Simulation summary

Zr interstitial in hydrogenated amorphous silicon nitride (a-SiN:H, 20 at.% H), mean over the most stable site of each cell | PBEsol on r2SCAN geometries (remark: not checked against measurements; the glass is a bond-switching model; the guest binds to a flaw of the glass in some cells) | ε(+2/0) − E<sub>v</sub>: 1.42 eV
ordered In<sub>0.25</sub>Al<sub>0.75</sub>As in P-43m, point defect Sr<sub>In</sub>, ordered alloy | DD-RSH-CAM (remark: this method missed its lab check) | ε(+1/0) − E<sub>v</sub>: 0.18 eV | E<sub>c</sub> − ε(+1/0): 2.08 eV | ε(0/-1) − E<sub>v</sub>: 0.59 eV | E<sub>c</sub> − ε(0/-1): 1.67 eV
hafnon (HfSiO<sub>4</sub>), point defect La<sub>Hf</sub>, total magnetic moment 1 μB for q = 0 and 0 μB for q = -1 | DD-r2SCAN | ε(0/-1) − E<sub>v</sub>: 1.21 eV | E<sub>c</sub> − ε(0/-1): 7.38 eV
Si2CN4 in Aea2, B on Si's site | DD-RSH-CAM (remark: a lower state may be missing; this method missed its lab check) | ε(+1/0) − E<sub>v</sub>: 0.55 eV
4H-SiC, Vac<sub>Si</sub>-C<sub>Si</sub> associate, Si h site and Si k site, spin polarization 0 μB at q=0, 1 μB at q=-1, metastable atomic arrangement at q=-1 | DD-r2SCAN (remark: the spin is unsure; may be a broken-symmetry spin state) | ε(0/-1) − E<sub>v</sub>: 1.77 eV | E<sub>c</sub> − ε(0/-1): 1.73 eV
wurtzite AlN in P63mc, Sr on Al's site, net spin 1 μB at charge 0 and 0 μB at charge -1 | r2SCAN meta-GGA (remark: this method missed its lab check) | ε(0/-1) − E<sub>v</sub>: 0.86 eV | E<sub>c</sub> − ε(0/-1): 4.05 eV
lead zirconate titanate 50/50 in No. 160, Er on the Pb site, site 3a, first coordination shell 9 × O, average site–O distance 2.77 Å | r2SCAN with HSE06 band edges + a polaron self-interaction correction (remark: the host's gap is unsure; this method missed its lab check; 4f levels left out) | ε(+1/0) − E<sub>v</sub>: 3.33 eV | E<sub>c</sub> − ε(+1/0): 0.55 eV
InAl3P4 in P-43m, interstitial Ti, an ordered alloy | G₀W₀@r2SCAN + r2SCAN relaxation energies (remark: a lower state may be missing; less sure for a partly filled d or f shell; a charge may not be stable; an unsure finite-size correction; the host's gap may be too narrow; not converged with the cell's size; not checked against measurements) | ε(+4/+3) − E<sub>v</sub>: 0.35 eV
Si, N<sub>i</sub>-Ge<sub>Si</sub> associate, total magnetic moment 0 μB for q = +1 and 1 μB for q = 0 | HISS (remark: this method missed its lab check) | ε(+1/0) − E<sub>v</sub>: 0.68 eV | E<sub>c</sub> − ε(+1/0): 0.74 eV
Aurivillius-phase SrBi2Ta2O9 in Cmc21, Hf on Sr's site | r2SCAN with HSE06 band edges + a hydrogenic model with r2SCAN's band mass (remark: spin-orbit coupling matters here, and is left out; less sure for a partly filled d or f shell; the host's gap is unsure) | ε(+2/+1) − E<sub>v</sub>: 3.76 eV | E<sub>c</sub> − ε(+2/+1): 0.00 eV | ε(+1/0) − E<sub>v</sub>: 3.77 eV | E<sub>c</sub> − ε(+1/0): 0.00 eV
alpha-quartz SiO<sub>2</sub> in P3<sub>2</sub>21, Zr<sub>Si</sub>-Zr<sub>Si</sub> associate, total spin moment of 0 μB in the 0 charge state and 1 μB in the -1 charge state, with a metastable structure in the 0 charge state | r2SCAN meta-GGA (remark: the same atoms are lower as another defect; the pair isn't bound at some charges; this method missed its lab check) | ε(0/-1) − E<sub>v</sub>: 5.94 eV | E<sub>c</sub> − ε(0/-1): 0.67 eV
rutile TiO<sub>2</sub> in P4<sub>2</sub>/mnm, point defect Au<sub>Ti</sub>, total spin moment of 1 μB in the -2 charge state and 0 μB in the -3 charge state, with a metastable structure in the -2 charge state | DD-r2SCAN (remark: depends on the cell's size; a lower state was found) | ε(-2/-3) − E<sub>v</sub>: 2.56 eV | E<sub>c</sub> − ε(-2/-3): 0.91 eV
luzonite Ga3AlAs4 in P-43m, Ag on Al's site, an ordered alloy | HSE06 hybrid DFT (remark: less sure for a partly filled d or f shell) | ε(0/-1) − E<sub>v</sub>: 0.41 eV | E<sub>c</sub> − ε(0/-1): 1.26 eV | ε(-1/-2) − E<sub>v</sub>: 0.77 eV | E<sub>c</sub> − ε(-1/-2): 0.90 eV
ordered Hf<sub>0.5</sub>Zr<sub>0.5</sub>O<sub>2</sub> in P2<sub>1</sub>, point defect Au<sub>i</sub>, ordered alloy | r2SCAN with HSE06 band edges (remark: a lower state may be missing; spin-orbit coupling matters here, and is left out; less sure for a partly filled d or f shell; the carriers may be the host's own; the host's gap may be too narrow) | ε(+3/+1) − E<sub>v</sub>: 1.67 eV | E<sub>c</sub> − ε(+3/+1): 4.04 eV | ε(+1/-1) − E<sub>v</sub>: 3.27 eV | E<sub>c</sub> − ε(+1/-1): 2.44 eV
zinc-blende InP in F-43m, Si on In's site next to a vacancy of P, in its lowest form at each charge | r2SCAN meta-GGA | ε(+1/0) − E<sub>v</sub>: 0.56 eV | linear pressure coefficient of ε(+1/0) − E<sub>VBM</sub>: -28 meV/GPa | pressure dependence of the (+1/0) level depth below E<sub>C</sub>, d(E<sub>C</sub> − E<sub>T</sub>)/dP: 114 meV/GPa
rutile SnO2 in P42/mnm, Al on Sn's site next to Nb on Sn's site, in its lowest form at each charge | HSE06 hybrid DFT (remark: not checked against measurements) | ε(+1/0) − E<sub>v</sub>: 0.38 eV | linear pressure coefficient of ε(+1/0) − E<sub>VBM</sub>: -7 meV/GPa | pressure dependence of the (+1/0) level depth below E<sub>C</sub>, d(E<sub>C</sub> − E<sub>T</sub>)/dP: 62 meV/GPa